formula, symmetry, case, functional, result, experiment
BSe, P3̄m1, -, r²SCAN+D3(BJ), onset of the high-absorption region (α ≥ 10/μm) 3.594 eV; reflectivity at 589 nm 22.88 %; refractive index n (λ = 589 nm) 2.834; extinction coefficient at 589 nm 0.000; refractive index n (λ = 193 nm) 3.057; extinction coefficient at 193 nm 2.256, -
LiBSe₂, I4̄2d, "uniaxially strained by -1.5% along [001], zero transverse strain", r2SCAN meta-GGA, onset of the high-absorption region (α ≥ 10/μm) 4.205 eV; reflectivity at 589 nm 19.94 %; refractive index n (λ = 589 nm) 2.614; extinction coefficient at 589 nm 0.000; refractive index n (λ = 193 nm) 2.702; extinction coefficient at 193 nm 2.424, -
Mn₃TeO₆, R3̄, -, HSEsol, onset of the high-absorption region (α ≥ 10/μm) 4.151 eV; reflectivity at 589 nm 11.32 %; refractive index n (λ = 589 nm) 2.013; extinction coefficient at 589 nm 0.032; refractive index n (λ = 193 nm) 2.228; extinction coefficient at 193 nm 0.321, -
AuTlI₄, C2/m, at p = 2 GPa, TASK, onset of the high-absorption region (α ≥ 10/μm) 1.317 eV; reflectivity at 589 nm 33.55 %; refractive index n (λ = 589 nm) 2.043; extinction coefficient at 589 nm 1.743; refractive index n (λ = 193 nm) 2.152; extinction coefficient at 193 nm 1.535, -
La2MoO6, I-42m, at 6 GPa, r2SCAN meta-GGA, onset of the high-absorption region (α ≥ 10/μm) 4.512 eV; reflectivity at 589 nm 13.64 %; refractive index n (λ = 589 nm) 2.171; extinction coefficient at 589 nm 0.000; refractive index n (λ = 193 nm) 2.632; extinction coefficient at 193 nm 1.149, -
SeOCl₂, P2₁/m, at p = 1 GPa, HSEsol, onset of the high-absorption region (α ≥ 10/μm) 4.355 eV; reflectivity at 589 nm 12.65 %; refractive index n (λ = 589 nm) 2.104; extinction coefficient at 589 nm 0.000; refractive index n (λ = 193 nm) 1.492; extinction coefficient at 193 nm 1.146, -
ordered Cs₀.₅Rb₀.₅LaO₂, P6̄m2, -3% axial strain in the [11̄00] direction, HSE06 hybrid DFT, onset of the high-absorption region (α ≥ 10/μm) 5.596 eV; reflectivity at 589 nm 9.436 %; refractive index n (λ = 589 nm) 1.887; extinction coefficient at 589 nm 0.000; refractive index n (λ = 193 nm) 2.273; extinction coefficient at 193 nm 0.339, -
ZnBiNO, P4/nmm, at p = 12 GPa, HSE06 hybrid DFT, onset of the high-absorption region (α ≥ 10/μm) 2.835 eV; reflectivity at 589 nm 29.20 %; refractive index n (λ = 589 nm) 3.350; extinction coefficient at 589 nm 0.062; refractive index n (λ = 193 nm) 2.255; extinction coefficient at 193 nm 1.961, -
KSrP, P4/nmm, -, HSE06 hybrid DFT, onset of the high-absorption region (α ≥ 10/μm) 2.672 eV; reflectivity at 589 nm 20.71 %; refractive index n (λ = 589 nm) 2.670; extinction coefficient at 589 nm 0.025; refractive index n (λ = 193 nm) 1.049; extinction coefficient at 193 nm 1.386, -
CeNiSi, P6₃/mmc, same cell size and shape as CeNiGe, DFT (PBEsol), onset of the high-absorption region (α ≥ 10/μm) 0.288 eV; reflectivity at 589 nm 52.41 %; refractive index n (λ = 589 nm) 2.937; extinction coefficient at 589 nm 3.031; refractive index n (λ = 193 nm) 1.792; extinction coefficient at 193 nm 2.358, -
HfSi₃C₄, Amm2, "Imm2 site ordering, fraction of unlike pairs = 42%", evGW0@r²SCAN, onset of the high-absorption region (α ≥ 10/μm) 3.246 eV; reflectivity at 589 nm 26.88 %; refractive index n (λ = 589 nm) 3.153; extinction coefficient at 589 nm 0.001; refractive index n (λ = 193 nm) 2.757; extinction coefficient at 193 nm 1.929, -
H₄NiO₂F₂, C2/m, -, MS-PBEl, onset of the high-absorption region (α ≥ 10/μm) 6.253 eV; reflectivity at 589 nm 4.852 %; refractive index n (λ = 589 nm) 1.565; extinction coefficient at 589 nm 0.000; refractive index n (λ = 193 nm) 1.925; extinction coefficient at 193 nm 0.270, -
CaWO₄, I4₁/a, [110]–[001] shear strain: +4.5%, r2SCAN meta-GGA, onset of the high-absorption region (α ≥ 10/μm) 4.910 eV; reflectivity at 589 nm 12.94 %; refractive index n (λ = 589 nm) 2.124; extinction coefficient at 589 nm 0.000; refractive index n (λ = 193 nm) 2.045; extinction coefficient at 193 nm 0.785, "unstrained CaWO4 (scheelite, I41/a): refractive index 1.9 (at 589 nm)"
LiCuBi₂O₂S₂, P4̄m2, -, GW (G0W0 from r²SCAN), onset of the high-absorption region (α ≥ 10/μm) 2.673 eV; reflectivity at 589 nm 28.21 %; refractive index n (λ = 589 nm) 3.252; extinction coefficient at 589 nm 0.199; refractive index n (λ = 193 nm) 2.481; extinction coefficient at 193 nm 2.069, -
Ag₂Bi₂ZrO₄Se₂, I4/mmm, -1.5% (001) biaxial strain, DFT (PBEsol), onset of the high-absorption region (α ≥ 10/μm) 1.383 eV; reflectivity at 589 nm 35.48 %; refractive index n (λ = 589 nm) 3.812; refractive index n (λ = 193 nm) 1.771; extinction coefficient at 193 nm 1.909, -
MgCdAgInS₄, Cm, [001]–[010] shear strain: +3.6%, HSEsol, onset of the high-absorption region (α ≥ 10/μm) 3.741 eV; reflectivity at 589 nm 17.22 %; refractive index n (λ = 589 nm) 2.409; extinction coefficient at 589 nm 0.139; refractive index n (λ = 193 nm) 2.373; extinction coefficient at 193 nm 1.392, -
ordered Ga₀.₈Al₀.₂P, I4̄m2, -, TASK, onset of the high-absorption region (α ≥ 10/μm) 3.684 eV; reflectivity at 589 nm 24.55 %; refractive index n (λ = 589 nm) 2.964; extinction coefficient at 589 nm 0.000; extinction coefficient at 193 nm 2.841, -
Ga2Al2NAs3, P-4m2, +2.25% biaxial strain in the (001) plane, HSE06 hybrid DFT, onset of the high-absorption region (α ≥ 10/μm) 2.106 eV; reflectivity at 589 nm 32.13 %; refractive index n (λ = 589 nm) 3.551; extinction coefficient at 589 nm 0.466; refractive index n (λ = 193 nm) 1.887; extinction coefficient at 193 nm 2.855, -
Ag2HgSnS2Se2, Amm2, -, r²SCAN+D3(BJ), onset of the high-absorption region (α ≥ 10/μm) 1.581 eV; reflectivity at 589 nm 26.13 %; refractive index n (λ = 589 nm) 2.824; refractive index n (λ = 193 nm) 2.140; extinction coefficient at 193 nm 1.595, -
Sr₂ZnPSb, Cmc2₁, at p = 4 GPa, r2SCAN meta-GGA, onset of the high-absorption region (α ≥ 10/μm) 1.967 eV; reflectivity at 589 nm 35.65 %; refractive index n (λ = 589 nm) 3.863; extinction coefficient at 589 nm 0.603; refractive index n (λ = 193 nm) 1.331; extinction coefficient at 193 nm 1.798, -
Xe, Im3̄m, -, LAK, onset of the high-absorption region (α ≥ 10/μm) 7.133 eV; reflectivity at 589 nm 3.919 %; refractive index n (λ = 589 nm) 1.494; extinction coefficient at 589 nm 0.000; refractive index n (λ = 193 nm) 1.799; extinction coefficient at 193 nm 0.012, "Xe (solid, Fm-3m): refractive index 1.49 (at 488 nm, 60 K)"
ordered Cs₀.₅Rb₀.₅O₄Br₀.₅Cl₀.₅, R3m, -, DFT (PBEsol), onset of the high-absorption region (α ≥ 10/μm) 4.922 eV; reflectivity at 589 nm 7.032 %; refractive index n (λ = 589 nm) 1.722; extinction coefficient at 589 nm 0.000; refractive index n (λ = 193 nm) 2.140; extinction coefficient at 193 nm 0.073, -
MoO3-II, P21/m, -1.5% biaxial strain in the (001) plane, rev-vdW-DF2, onset of the high-absorption region (α ≥ 10/μm) 2.950 eV; reflectivity at 589 nm 23.96 %; refractive index n (λ = 589 nm) 2.917; extinction coefficient at 589 nm 0.000; refractive index n (λ = 193 nm) 1.717; extinction coefficient at 193 nm 1.050, unstrained MoO3 (Pnma): refractive index 2.3
CaPbC₂O₆, R3̄, -, PBE0-1/3, onset of the high-absorption region (α ≥ 10/μm) 7.272 eV; reflectivity at 589 nm 6.680 %; refractive index n (λ = 589 nm) 1.697; extinction coefficient at 589 nm 0.000; refractive index n (λ = 193 nm) 1.993; extinction coefficient at 193 nm 0.000, -
zincblende MgSe, -, "+3% equibiaxial strain in (001), other strain components zero", r2SCAN meta-GGA, onset of the high-absorption region (α ≥ 10/μm) 4.224 eV; reflectivity at 589 nm 14.30 %; refractive index n (λ = 589 nm) 2.216; extinction coefficient at 589 nm 0.000; refractive index n (λ = 193 nm) 1.831; extinction coefficient at 193 nm 1.421, "unstrained MgSe (rock salt, Fm-3m): refractive index 2.44 (at 589 nm)"
Mg4ZnCdS6, C2, -, r2SCAN meta-GGA, onset of the high-absorption region (α ≥ 10/μm) 3.971 eV; reflectivity at 589 nm 19.75 %; refractive index n (λ = 589 nm) 2.600; extinction coefficient at 589 nm 0.001; refractive index n (λ = 193 nm) 2.841; extinction coefficient at 193 nm 2.058, -
InGaAl₄As₄P₂, Cm, same cell size and shape as InGaAl₄Sb₄P₂, DFT (PBEsol), onset of the high-absorption region (α ≥ 10/μm) 1.812 eV; reflectivity at 589 nm 41.93 %; refractive index n (λ = 589 nm) 4.297; extinction coefficient at 589 nm 1.241; refractive index n (λ = 193 nm) 0.934; extinction coefficient at 193 nm 2.229, -
Ti2PtNiSi2, R3m, -, HSE12s, onset of the high-absorption region (α ≥ 10/μm) 1.830 eV; reflectivity at 589 nm 51.27 %; refractive index n (λ = 589 nm) 5.696; extinction coefficient at 589 nm 1.387; refractive index n (λ = 193 nm) 2.002; extinction coefficient at 193 nm 2.159, -
ZnHg₂S₃, Cc, -, r²SCAN0, onset of the high-absorption region (α ≥ 10/μm) 2.474 eV; reflectivity at 589 nm 22.56 %; refractive index n (λ = 589 nm) 2.808; extinction coefficient at 589 nm 0.057; refractive index n (λ = 193 nm) 2.304; extinction coefficient at 193 nm 1.036, -
SbN₉, R3̄, -, r²SCAN+D3(BJ), onset of the high-absorption region (α ≥ 10/μm) 3.819 eV; reflectivity at 589 nm 16.12 %; refractive index n (λ = 589 nm) 2.342; extinction coefficient at 589 nm 0.000; refractive index n (λ = 193 nm) 1.627; extinction coefficient at 193 nm 2.052, -
SnTe, F-43m, -, HSE06 hybrid DFT, onset of the high-absorption region (α ≥ 10/μm) 1.236 eV; reflectivity at 589 nm 31.75 %; refractive index n (λ = 589 nm) 3.045; extinction coefficient at 589 nm 1.218; refractive index n (λ = 193 nm) 1.036; extinction coefficient at 193 nm 1.796, SnTe (Fm-3m): refractive index 6.5
CdTiO3, Pnma, "+1.6% uniaxial strain along [001], other dimensions held", evGW0@r²SCAN, onset of the high-absorption region (α ≥ 10/μm) 4.130 eV; reflectivity at 589 nm 17.29 %; refractive index n (λ = 589 nm) 2.423; extinction coefficient at 589 nm 0.000; refractive index n (λ = 193 nm) 1.724; extinction coefficient at 193 nm 1.179, -